triclinic MoSn15Ge16Si31Br (P1) by r2SCAN → largest atomic moment 2.08 μB, magnetisation 0.00 T, lead of parallel spins over the best other order -9 meV per magnetic atom
inverse Heusler Mn2CoSi (F-43m) by r2SCAN → largest atomic moment 3.08 μB, magnetisation 0.78 T, size of the spin polarisation at Fermi level 100 %
LaEuZnTaO6 (Pc) by r2SCAN (remark: the magnetic order is undecided) → largest atomic moment 6.64 μB, magnetisation 0.64 T, lead of parallel spins over the best other order 1 meV per magnetic atom
trigonal neodymium protactinium oxide (NdPa2O6) (P-3m1) by r2SCAN (remark: 4f moments left out) → largest atomic moment 0.36 μB, magnetisation 0.00 T, size of the spin polarisation at Fermi level 0.00 %, lead of parallel spins over the best other order -15 meV per magnetic atom